At the r2SCAN level, Mo2AlTlO8 [P-3m1] shows a net moment of 0.00 μB/atom. According to PBE, ZrSb [Fm-3m] has a net moment of 0.00 μB/atom. According to r²SCAN+rVV10, CdLi2TeI2 [Imm2] has a net moment of 0.00 μB/atom. At the r²SCAN+rVV10 level, InN [F-43m] shows a net moment of 0.00 μB/atom. According to rev-vdW-DF2, BiSrI [P4/nmm] has a net moment of 0.00 μB/atom. According to r2SCAN, NiLaSb2 [P4/nmm] has a net moment of 0.00 μB/atom. According to r2SCAN, Ca2PBr [R-3m] has a net moment of 0.00 μB/atom. According to r2SCAN, SnThAcI [R3m] has a net moment of 0.00 μB/atom. According to r²SCAN+rVV10, AgRbO2 [Cmcm] has a net moment of 0.00 μB/atom. According to r²SCAN+rVV10, anatase-type TaON has a net moment of 0.00 μB/atom. At the r2SCAN level, Li2Sm2CuAs3 [P63mc] (remark: 4f moments left out) shows a net moment of 0.00 μB/atom. According to r²SCAN+rVV10, FeKSe2 [C2/c] has a net moment of 0.00 μB/atom. According to r2SCAN, CuSrSb [P-6m2] has a net moment of 0.00 μB/atom. At the r²SCAN+rVV10 level, LaBaSb [I4/mmm] (remark: the magnetic order is undecided) shows a net moment of 0.26 μB/atom. At the r²SCAN+rVV10 level, In2S3 [Fddd] shows a net moment of 0.00 μB/atom. At the r2SCAN level, Al2W [I4/mmm] shows a net moment of 0.00 μB/atom. At the HSE06 level, ordered CuIn0.5Ga0.5O2 [R-3m] shows a net moment of 0.00 μB/atom. At the r2SCAN level, Mg2LaSi2 [I4/mmm] shows a net moment of 0.00 μB/atom. At the r2SCAN level, SrLi8Si [R-3m] shows a net moment of 0.00 μB/atom. According to HSE06, SrRa2F6 [I4/mmm] has a net moment of 0.00 μB/atom. According to r2SCAN, Ir2ThGe2 [I4/mmm] has a net moment of 0.00 μB/atom. At the r2SCAN level, RbOH [P4/nmm] shows a net moment of 0.00 μB/atom. According to r²SCAN+rVV10, LiBa2CuTe4 [P-4m2] has a net moment of 0.00 μB/atom. At the r²SCAN+rVV10 level, Ga3Po2Br5 [P1] shows a net moment of 0.00 μB/atom. According to r²SCAN+rVV10, CaLiSiPN4 [I-4] has a net moment of 0.00 μB/atom. At the PBEsol level, MoTcRh2 [I-4m2] shows a net moment of 0.00 μB/atom. At the r2SCAN level, CoTaLiH5 [Imm2] shows a net moment of 0.25 μB/atom. According to r²SCAN+rVV10, IOF3 [P2_12_12_1] has a net moment of 0.00 μB/atom. According to r²SCAN+rVV10, CsHBrCl [Pmmn] has a net moment of 0.00 μB/atom. According to r2SCAN, CaCu2Al2 [I4/mmm] has a net moment of 0.00 μB/atom. According to r2SCAN, Ge2P [F-43m] has a net moment of 0.00 μB/atom. According to r2SCAN, TcTaHf [Cmcm] has a net moment of 0.00 μB/atom.